With HSE, we obtain for near-interface oxygen vacancy in a-La$_2$O$_3$/a-SiO$_2$ (site with 3 La and 1 Si neighbors in amorphous La$_2$O$_3$, 0.8 Å away from interface 2) (remark: one site in one model; the defect moves or rebonds away from this site; a nearby site is lower; a lower state of another sort isn't counted; not converged with the cell's size; a lower structure may be missing; this method missed its lab check) an E$_t$ − E$_v$ (+2/+1), a-La$_2$O$_3$ of 1.64 eV, a CTL (+2/+1) depth below the a-La$_2$O$_3$ CBM of 3.08 eV, an E$_t$ − E$_v$ (+2/+1), a-SiO$_2$ of 3.79 eV and a CTL (+2/+1) depth below the a-SiO$_2$ CBM of 3.68 eV.